{"formula": "TiCoP (titanium cobalt phosphide)", "sg": "Pnma", "case": "(010) facet, d_slab = 3.5 Å", "xc": "MS1", "remark": "doubtful: it includes the strain energy of another functional's geometry", "surface energy [J/m^2]": 2.58}
{"formula": "ScSb (scandium antimonide)", "sg": "P63/mmc", "case": "(11-20) facet, d_slab = 6.1 Å", "xc": "r2SCAN", "surface energy [J/m^2]": 1.16}
{"formula": "GdRuSi (gadolinium ruthenium silicide)", "sg": "P4/nmm", "case": "(100) facet, d_slab = 4.2 Å", "xc": "PBEsol", "surface energy [J/m^2]": 1.71}
{"formula": "WMoGe2Si2", "sg": "Amm2", "case": "(010) surface, 9.2 Å film", "xc": "PET-MAD-S 1.6 (machine-learned potential)", "surface energy [J/m^2]": 1.84}
{"formula": "intermetallic Pu2Rh2In(100)", "sg": "P4/mbm", "case": "d_slab = 7.4 Å", "xc": "LDA", "remark": "doubtful: it includes the strain energy of another functional's geometry", "surface energy [J/m^2]": 1.63}
{"formula": "intermetallic MnFe2CoNi2(110)", "sg": "P4mm", "case": "d_slab = 3.5 Å", "xc": "PET-OMat-S (machine-learned potential)", "surface energy [J/m^2]": 2.32}
{"formula": "LaCuS2 (lanthanum copper sulfide)", "sg": "P3m1", "case": "(11-20) facet, d_slab = 8.1 Å", "xc": "r2SCAN", "surface energy [J/m^2]": 0.52}
{"formula": "TeSe(001)", "sg": "P212121", "case": "d_slab = 5.6 Å", "xc": "AM05", "remark": "doubtful: it includes the strain energy of another functional's geometry", "surface energy [J/m^2]": 0.10}
{"formula": "U2BiN2 (uranium bismuth nitride)", "sg": "I4/mmm", "case": "(101) facet, d_slab = 7.4 Å", "xc": "PBEsol", "surface energy [J/m^2]": 1.39}
{"formula": "intermetallic Fe2PtNi(11-20)", "sg": "R-3m", "case": "d_slab = 7.8 Å", "xc": "MACE-MPA-0 (machine-learned potential)", "surface energy [J/m^2]": 2.04}
{"formula": "CaRh2GeP(100)", "sg": "I4mm", "case": "d_slab = 6.0 Å", "xc": "r2SCAN+D3(BJ)", "surface energy [J/m^2]": 1.70}
{"formula": "Ga4SiO8(001)", "sg": "C2/m", "case": "d_slab = 7.5 Å", "xc": "MACE-MPA-0 (machine-learned potential)", "surface energy [J/m^2]": 1.10}
{"formula": "Fe3N2 (iron nitride)", "sg": "Pnma", "case": "(001) facet, d_slab = 11.0 Å", "xc": "HSE06", "remark": "doubtful: it includes the strain energy of another functional's geometry", "surface energy [J/m^2]": 1.63}
{"formula": "Ni2Cu13", "sg": "P-1", "case": "(001) surface, 13.9 Å film", "xc": "PBEsol", "surface energy [J/m^2]": 2.34}
{"formula": "Rb4OBr2(100)", "sg": "I4/mmm", "case": "d_slab = 13.5 Å", "xc": "PBEsol", "surface energy [J/m^2]": 0.15}
{"formula": "intermetallic Ti4RuAg(110)", "sg": "P4/mmm", "case": "d_slab = 4.2 Å", "xc": "PET-OMAD-S (machine-learned potential)", "surface energy [J/m^2]": 1.88}